Simulation summary

solution-phase Si-Si bond oxidation of Si(SiH3)2(OH)-SiH3 (Si cluster model, oxidizer: H2O2, solvent: water), 4 further explicit waters, etchant at 1 mol/L, multistep oxidation / ωB97M-V/SMD//B3LYP-D4 (remark: this method missed its lab check; the change with temperature is unreliable) / Δ‡G at 80 °C (greatest increase from the reactants or any preceding local minimum) 103.4 kJ/mol / decadic logarithm of the Eyring–Polanyi rate per bond in s⁻¹ at 80 °C with etchant at 1 mol dm⁻³ -2.4
aqueous oxidation of the Ge-Ge bond of Ge(OGeH3)3-GeH3 (a cluster model of germanium under its native oxide) by HO2⁻, 3 further explicit waters, etchant at 1 mol/L, multistep oxidation / ωB97M-V/SMD//B3LYP-D4 (remark: this method missed its lab check; the change with temperature is unreliable; probably too high, as this functional overestimates saddles with a long O-O bond; ωB97M-V's barriers for Ge and SiGe are far above those from measured etch rates) / Δ‡G at 80 °C (greatest increase from the reactants or any preceding local minimum) 87.9 kJ/mol / decadic logarithm of the Eyring–Polanyi rate per bond in s⁻¹ at 80 °C with etchant at 1 mol dm⁻³ -0.1
aqueous cleavage of the Si-P bond of SiF3-PH2 (a cluster model of phosphorus-doped silicon) by F⁻, 3 further explicit waters, etchant at 1 mol/L, associative path / ωB97M-V/SMD//B3LYP-D4 (remark: this method missed its lab check; the change with temperature is unreliable) / Δ‡G at 80 °C (greatest increase from the reactants or any preceding local minimum) 61.9 kJ/mol / decadic logarithm of the Eyring–Polanyi rate per bond in s⁻¹ at 80 °C with etchant at 1 mol dm⁻³ 3.7
hydrolysis of the Ge–Si bond in the SiGe cluster model GeH2(SiH3)-SiH3 by H2O in aqueous solution, 6 further explicit waters, in pure water, direct path with no adduct / ωB97M-V/SMD//B3LYP-D4 (remark: this method missed its lab check; the change with temperature is unreliable; rough, as its top isn't a saddle; ωB97M-V's barriers for Ge and SiGe are far above those from measured etch rates) / Δ‡G at 80 °C (greatest increase from the reactants or any preceding local minimum) 200.8 kJ/mol / log10 of the pseudo-first-order Eyring rate constant per bond in s⁻¹ at 80 °C in pure water -16.8 / Δ‡G at 160 °C (greatest increase from the reactants or any preceding local minimum) 214.9 kJ/mol / log10 of the pseudo-first-order Eyring rate constant per bond in s⁻¹ at 160 °C in pure water -13.0
Ge-Si bond oxidation by H2O2 + HF in water (SiGe, cluster model GeH(SiH3)2-SiH3), 3 further explicit waters, etchant at 1 mol/L, its parts already together, multistep oxidation / ωB97M-V/SMD//B3LYP-D4 (remark: this method missed its lab check; the change with temperature is unreliable; ωB97M-V's barriers for Ge and SiGe are far above those from measured etch rates) / Δ‡G at 80 °C (greatest increase from the reactants or any preceding local minimum) 136.5 kJ/mol / log10 of the reaction rate per bond in 1/s from the Eyring equation at 80 °C with the preassociated etchant complex at 1 M -7.3
Ge-Si bond oxidation by H2O2 + HCl in water (SiGe, cluster model Ge(SiH3)3-SiH3), 3 further explicit waters, etchant at 1 mol/L, its parts already together, one-step oxidation / ωB97M-V/SMD//B3LYP-D4 (remark: this method missed its lab check; the change with temperature is unreliable; ωB97M-V's barriers for Ge and SiGe are far above those from measured etch rates) / Δ‡G at 80 °C (greatest increase from the reactants or any preceding local minimum) 147.2 kJ/mol / log10 of the reaction rate per bond in 1/s from the Eyring equation at 80 °C with the preassociated etchant complex at 1 M -8.9
H3PO4-induced splitting of Ga(OH)2(H2O)-PH2 (GaP model cluster) at its Ga–P bond under aqueous conditions, no further explicit waters, etchant at 1 mol/L, a path on which the metal first binds the new group / ωB97M-V/SMD//B3LYP-D4 (remark: this method missed its lab check; the change with temperature is unreliable; the metal has fewer neighbors than in many solids, so may react far more easily than its film; the metal may hold too few waters; ωB97M-V's barriers on metals are below measured ones) / Δ‡G at 80 °C (greatest increase from the reactants or any preceding local minimum) 64.4 kJ/mol / decadic logarithm of the Eyring–Polanyi rate per bond in s⁻¹ at 80 °C with etchant at 1 mol dm⁻³ 3.3 / Δ‡G at 160 °C (greatest increase from the reactants or any preceding local minimum) 64.9 kJ/mol / decadic logarithm of the Eyring–Polanyi rate per bond in s⁻¹ at 160 °C with etchant at 1 mol dm⁻³ 5.1
Zr–N bond cleavage in ZrF3-NH2 (a cluster model of an oxidized zirconium nitride surface) by HF in aqueous solution, 3 further explicit waters, etchant at 1 mol/L, a path on which the metal first binds the new group / ωB97M-V/SMD//B3LYP-D4 (remark: this method missed its lab check; the change with temperature is unreliable; the metal has fewer neighbors than in many solids, so may react far more easily than its film; the metal may hold too few waters; ωB97M-V's barriers on metals are below measured ones) / Δ‡G at 80 °C (greatest increase from the reactants or any preceding local minimum) 42.5 kJ/mol / decadic logarithm of the Eyring–Polanyi rate per bond in s⁻¹ at 80 °C with etchant at 1 mol dm⁻³ 6.6
H3PO4-assisted hydrolysis of the Si–N bond in the silicon nitride cluster model SiF3-NHSiF3 in aqueous solution, 3 further explicit waters, etchant at 1 mol/L, associative path / ωB97M-V/SMD//B3LYP-D4 (remark: this method missed its lab check; the change with temperature is unreliable; ωB97M-V's Si-N barriers are far below those from measured etch rates) / Δ‡G at 80 °C (greatest increase from the reactants or any preceding local minimum) 44.9 kJ/mol / decadic logarithm of the Eyring–Polanyi rate per bond in s⁻¹ at 80 °C with etchant at 1 mol dm⁻³ 6.2 / Δ‡G at 160 °C (greatest increase from the reactants or any preceding local minimum) 60.2 kJ/mol / decadic logarithm of the Eyring–Polanyi rate per bond in s⁻¹ at 160 °C with etchant at 1 mol dm⁻³ 5.7
aqueous cleavage of the Si-O bond of Si(CH=CH2)(CH3)2-OSiH3 (a cluster model of a silylated oxide or low-k film) by acid hydrolysis with H3O⁺, 3 further explicit waters, etchant at 1 mol/L, direct path with no adduct / ωB97M-V/SMD//B3LYP-D4 (remark: this method missed its lab check; the change with temperature is unreliable; probably too high, as the hydronium must stay beside the bond) / Δ‡G at 80 °C (greatest increase from the reactants or any preceding local minimum) 99.9 kJ/mol / decadic logarithm of the Eyring–Polanyi rate per bond in s⁻¹ at 80 °C with etchant at 1 mol dm⁻³ -1.9 / Δ‡G at 160 °C (greatest increase from the reactants or any preceding local minimum) 112.2 kJ/mol / decadic logarithm of the Eyring–Polanyi rate per bond in s⁻¹ at 160 °C with etchant at 1 mol dm⁻³ -0.6
Ti-N bond rupture in aqueous solution for the cluster TiF3-NHTi(OH)3 (model of the oxidized Ti nitride surface) attacked by HO2⁻ with its O-O bond left intact, 3 further explicit waters, etchant at 1 mol/L, a path on which the metal first binds the new group / ωB97M-V/SMD//B3LYP-D4 (remark: this method missed its lab check; the change with temperature is unreliable; the metal has fewer neighbors than in many solids, so may react far more easily than its film; the metal may hold too few waters; ωB97M-V's barriers on metals are below measured ones; forms with a further bridge, which can be much lower, were left out) / Δ‡G at 80 °C (greatest increase from the reactants or any preceding local minimum) 34.3 kJ/mol / decadic logarithm of the Eyring–Polanyi rate per bond in s⁻¹ at 80 °C with etchant at 1 mol dm⁻³ 7.8
aqueous cleavage of the Ti-N bond of Ti(OH)3-NHTi(OH)3 (a cluster model of the oxidised surface of a nitride of Ti) by oxalic acid, 3 further explicit waters, etchant at 1 mol/L, a path on which the metal first binds the new group / ωB97M-V/SMD//B3LYP-D4 (remark: this method missed its lab check; the change with temperature is unreliable; the metal has fewer neighbors than in many solids, so may react far more easily than its film; the metal may hold too few waters; ωB97M-V's barriers on metals are below measured ones; forms with a further bridge, which can be much lower, were left out) / Δ‡G at 80 °C (greatest increase from the reactants or any preceding local minimum) 33.6 kJ/mol / decadic logarithm of the Eyring–Polanyi rate per bond in s⁻¹ at 80 °C with etchant at 1 mol dm⁻³ 7.9
Ga(OH)2(H2O)-AsH2 + HO2⁻ reaction in aqueous solution (Ga–As bond oxidation, GaAs cluster model), 3 further explicit waters, etchant at 1 mol/L, multistep oxidation / ωB97M-V/SMD//B3LYP-D4 (remark: this method missed its lab check; the change with temperature is unreliable; probably too high, as this functional overestimates saddles with a long O-O bond; the metal has fewer neighbors than in many solids, so may react far more easily than its film; the metal may hold too few waters; ωB97M-V's barriers on metals are below measured ones) / overall free-energy barrier ΔG‡ (80 °C, largest climb from the reactants or any earlier minimum, even an off-pathway one) 102.5 kJ/mol / decadic logarithm of the Eyring–Polanyi rate per bond in s⁻¹ at 80 °C with etchant at 1 mol dm⁻³ -2.3
solution-phase Si-Si bond oxidation of SiH2(OH)-SiH3 (Si cluster model, oxidizer: H2SO5, solvent: water), 3 further explicit waters, etchant at 1 mol/L, its parts already together, multistep oxidation / ωB97M-V/SMD//B3LYP-D4 (remark: this method missed its lab check; the change with temperature is unreliable) / Δ‡G at 80 °C (greatest increase from the reactants or any preceding local minimum) 96.2 kJ/mol / log10 of the reaction rate per bond in 1/s from the Eyring equation at 80 °C with the preassociated etchant complex at 1 M -1.4 / Δ‡G at 130 °C (greatest increase from the reactants or any preceding local minimum) 104.7 kJ/mol / log10 of the reaction rate per bond in 1/s from the Eyring equation at 130 °C with the preassociated etchant complex at 1 M -0.6